Calculated properties

When the (10-13) surface of Mg3Ni2Cu3Sb3 (space group P3m1) (without spin polarization) is calculated with r2SCAN, the surface energy is 0.83 J/m².